DFT results

| Formula | System | Functional | Remark | Relaxation volume for q = +1, EF at the VBM [Å^3] | Relaxation volume (charge state +1, electron reservoir at the CBM) [Å^3] | Sensitivity of the defect formation energy to biaxial tensile strain in the (001) plane, charge state +1, electron chemical potential at the VBM [meV/%] | dE_f/dε (uniaxial stress ∥ [100], tensile ε > 0, q = +1, EF = E_VBM) [meV/%] |
|---|---|---|---|---|---|---|---|
| ferroelectric orthorhombic HfO2 | Y-for-Hf substitution complexed with an O vacancy defect, ground-state structure at each charge state q | DD-r2SCAN | not checked against measurements | 5.2 | 7.0 | -56 | -36 |